{"compound": "PtAu", "space_group": "P4/mmm", "method": "DFT-LDA", "remark": "doubtful", "energy of mixing from Pt and Au in the Fm-3m structure [meV/atom]": 74.60}
{"compound": "Pt3Au", "space_group": "Pm-3m", "method": "EAM (force field)", "energy of mixing from Pt and Au in the Fm-3m structure [meV/atom]": 65.53}